Computed values

formula & system & method & remark & result \\
\hline
amorphous SiO2 with 4.1 OH per nm², carrying the product of O-H* + Ru(C6H6)(chd) → O-Ru(C6H6)(chd·H)* & reaction Ru(C6H6)(chd·H)* + H2 → RuH(C6H6)(chd·H)* + H* (with that H on an atom that held the fragment, and then RuC12H16 leaves to the gas), in-plane cell area 1.45 nm², pressure of the gas 10 Pa & transition-state theory on optB88-vdW//r2SCAN+rVV10 & not checked against measurements; a lower path may exist; an upper limit; one patch of a glass that a learned potential made; the precursor's own reaction is doubtful; the reference surface relaxed to a lower form; the slab has a lower form; with estimated vibrations & log10 of the net rate per site in s⁻¹ at 150 °C, ignoring competing reactions -9.4; log10 of the net rate per site in s⁻¹ at 250 °C, ignoring competing reactions -6.0; log10 of the net rate per site in s⁻¹ at 350 °C, ignoring competing reactions -3.7; log10 of the net rate per site in s⁻¹ at 450 °C, ignoring competing reactions -2.1 \\
hydroxylated ZrO2(-111) in the monoclinic phase, with 4.5 bridging OH/nm² & reaction OH* + AcOH → OAc* + H2O (AcOH = acetic acid), in-plane cell area 1.33 nm², pressure of the gas 10 Pa & transition-state theory on r2SCAN+rVV10 & this method missed its lab check on sticking probabilities; an upper limit; includes a rearrangement of the surface; no saddle was found; the product isn't quite the equation's & log10 of the net rate per site in s⁻¹ at 150 °C, ignoring competing reactions 4.5; log10 of the net rate per site in s⁻¹ at 250 °C, ignoring competing reactions 4.5; log10 of the net rate per site in s⁻¹ at 350 °C, ignoring competing reactions 4.4; log10 of the net rate per site in s⁻¹ at 450 °C, ignoring competing reactions 4.4 \\
OH-terminated amorphous Al2O3 (7.2 OH nm⁻²) & reaction Mo(CO)6 → Mo(CO)5* + CO at a full inhibitor layer of HCOOH (bound by HCOOH + OH* → CHO2* + H2O; 4.5 per nm²), in-plane cell area 1.11 nm², pressure of the gas 10 Pa & transition-state theory on HSE06-D3(BJ)//r2SCAN+rVV10 & not checked against measurements; from a constrained structure, not a true saddle; one patch of a glass that a learned potential made; the slab has a lower form; with estimated vibrations & log10 of the net rate per site in s⁻¹ at 150 °C, ignoring competing reactions -21.6; log10 of the net rate per site in s⁻¹ at 250 °C, ignoring competing reactions -17.4; log10 of the net rate per site in s⁻¹ at 350 °C, ignoring competing reactions -14.6 \\
bare Cu(111) & reaction Co(CO)3(NO) → Co(CO)2(NO)* + CO*, 0.88 nm² cell, gas at 10 Pa & transition-state theory on r2SCAN+rVV10 & this method missed its lab check on sticking probabilities; the product can fall back, so it assumes a further step that takes 1 s & log10 of the net rate per site in s⁻¹ at 150 °C, ignoring competing reactions 4.3; log10 of the net rate per site in s⁻¹ at 250 °C, ignoring competing reactions 2.9; log10 of the net rate per site in s⁻¹ at 350 °C, ignoring competing reactions 0.4; log10 of the net rate per site in s⁻¹ at 450 °C, ignoring competing reactions -1.4 \\
clean W(110) surface & reaction Mo(NMe2)4 → C8H23MoN4* + H* (by C-H scission; Mo(NMe2)4 = tetrakis(dimethylamido)molybdenum) at a full inhibitor layer of acetylacetone (enol) (bound by Hacac → C5H7O2* + ½ H2; 2.7 per nm²), less one molecule per cell,, in-plane cell area 1.48 nm², pressure of the gas 10 Pa & transition-state theory on optB88-vdW//r2SCAN+rVV10 & not checked against measurements; an unconfirmed saddle; assumes that the H is carried off; its electronic state is in doubt; with estimated vibrations & log10 of the net rate per site in s⁻¹ at 150 °C, ignoring competing reactions 0.5; log10 of the net rate per site in s⁻¹ at 250 °C, ignoring competing reactions -0.7; log10 of the net rate per site in s⁻¹ at 350 °C, ignoring competing reactions -1.6 \\
OH-terminated amorphous HfO2 (6.7 OH nm⁻²) & reaction C4H9S* + H2 → BuSH + H* at a full inhibitor layer of butanethiol (bound by BuSH + OH* → C4H9S* + H2O; 3.3 per nm²), in-plane cell area 1.19 nm², pressure of the gas 10 Pa & transition-state theory on ωB97M-V//r2SCAN+rVV10 & r2SCAN+rVV10 missed its lab check on layers' densities and losses; one patch of a glass that a learned potential made & log10 of the net rate per site in s⁻¹ at 150 °C, ignoring competing reactions -19.7; log10 of the net rate per site in s⁻¹ at 250 °C, ignoring competing reactions -15.4; log10 of the net rate per site in s⁻¹ at 350 °C, ignoring competing reactions -12.5; log10 of the net rate per site in s⁻¹ at 450 °C, ignoring competing reactions -10.3 \\
bare Ru(0001) & reaction Ru(PhEt)(Et-chd) → Ru(PhEt)* + Et-chd* (Ru(PhEt)(Et-chd) = (1-ethyl-1,4-cyclohexadiene)(ethylbenzene)ruthenium) at a full inhibitor layer of acetylacetone (enol) (bound by Hacac → C5H7O2* + ½ H2; 2.5 per nm²), 1.57 nm² cell, gas at 10 Pa & transition-state theory on optB88-vdW//r2SCAN+rVV10 & not checked against measurements; from a constrained structure, not a true saddle; the final products' energy is unknown; the inhibitors move aside, over an unknown barrier; with estimated vibrations & log10 of the net rate per site in s⁻¹ at 150 °C, ignoring competing reactions -34.3; log10 of the net rate per site in s⁻¹ at 250 °C, ignoring competing reactions -27.8; log10 of the net rate per site in s⁻¹ at 350 °C, ignoring competing reactions -23.3 \\
a-Si3N4 with 4.3 NH2/nm² and 4.3 NH/nm² & reaction [C5H7O2]* + Ru(tmm)(CO)3 → [C5H7O2]Ru(tmm)(CO)2* + CO (Ru(tmm)(CO)3 = tricarbonyl(trimethylenemethane)ruthenium) at a full inhibitor layer of acetylacetone (enol) (bound by Hacac + NH2* → C5H7O2* + NH3; 3.4 per nm²), less one molecule per cell,, in-plane cell area 1.16 nm², pressure of the gas 10 Pa & transition-state theory on optB88-vdW//r2SCAN+rVV10 & not checked against measurements; an unconfirmed saddle; its edge-sharing tetrahedra may be unusually reactive; one patch of a glass that a learned potential made; the slab has a lower form; with estimated vibrations & log10 of the net rate per site in s⁻¹ at 150 °C, ignoring competing reactions -13.0; log10 of the net rate per site in s⁻¹ at 250 °C, ignoring competing reactions -10.6; log10 of the net rate per site in s⁻¹ at 350 °C, ignoring competing reactions -8.9 \\
OH-terminated amorphous Ta2O5 (4.7 OH nm⁻²) & reaction O-H* + MoO2(acac)2 → O-MoO2(acac)* + Hacac (MoO2(acac)2 = bis(acetylacetonato)dioxomolybdenum), in-plane cell area 1.27 nm², pressure of the gas 10 Pa & transition-state theory on rev-vdW-DF2//r2SCAN+rVV10 & this method missed its lab check on sticking probabilities; a higher saddle may lie on the way; a lower path may exist; one patch of a glass that a learned potential made; the slab has a lower form & log10 of the net rate per site in s⁻¹ at 150 °C, ignoring competing reactions 4.2; log10 of the net rate per site in s⁻¹ at 250 °C, ignoring competing reactions 4.1; log10 of the net rate per site in s⁻¹ at 350 °C, ignoring competing reactions 4.1; log10 of the net rate per site in s⁻¹ at 450 °C, ignoring competing reactions 4.0 \\
H-terminated 4H-SiC(0001) (one H per surface Si atom) & reaction Si-H* + SiMe3(NMe2) → Si-SiMe3* + HNMe2 (SiMe3(NMe2) = (dimethylamino)trimethylsilane), in-plane cell area 0.98 nm², pressure of the gas 10 Pa & transition-state theory on HSE06-D3(BJ)//r2SCAN+rVV10 & r2SCAN+rVV10 missed its lab check on sticking probabilities; on the hexagonally stacked one of this polytype's two terraces & log10 of the net rate per site in s⁻¹ at 150 °C, ignoring competing reactions -31.0; log10 of the net rate per site in s⁻¹ at 250 °C, ignoring competing reactions -25.5; log10 of the net rate per site in s⁻¹ at 350 °C, ignoring competing reactions -21.8; log10 of the net rate per site in s⁻¹ at 450 °C, ignoring competing reactions -19.2 \\
clean Mo(110) surface & reaction SiMe3(NHSiMe3) → C6H18NSi2* + H* (by C-H scission; SiMe3(NHSiMe3) = hexamethyldisilazane), in-plane cell area 1.12 nm², pressure of the gas 10 Pa & transition-state theory on optB88-vdW//r2SCAN+rVV10 & r2SCAN+rVV10 missed its lab check on sticking probabilities; assumes that the H is carried off; with estimated vibrations & log10 of the net rate per site in s⁻¹ at 150 °C, ignoring competing reactions 3.8; log10 of the net rate per site in s⁻¹ at 250 °C, ignoring competing reactions 2.7; log10 of the net rate per site in s⁻¹ at 350 °C, ignoring competing reactions 2.0; log10 of the net rate per site in s⁻¹ at 450 °C, ignoring competing reactions 1.5 \\
pristine (100) surface of TiN & reaction Mo(NMe2)4 → C8H23MoN4* + H* (by C-H scission, on the surface's metal atoms; Mo(NMe2)4 = tetrakis(dimethylamido)molybdenum) at a full inhibitor layer of aniline (bound by aniline → C6H6N* + ½ H2; 4.5 per nm²), less one molecule per cell,, in-plane cell area 1.78 nm², pressure of the gas 10 Pa & transition-state theory on r2SCAN+rVV10 & not checked against measurements; assumes that the H is carried off; from a constrained structure, not a true saddle; other bonds change too; with estimated vibrations & log10 of the net rate per site in s⁻¹ at 150 °C, ignoring competing reactions -17.9; log10 of the net rate per site in s⁻¹ at 250 °C, ignoring competing reactions -15.8; log10 of the net rate per site in s⁻¹ at 350 °C, ignoring competing reactions -14.3 \\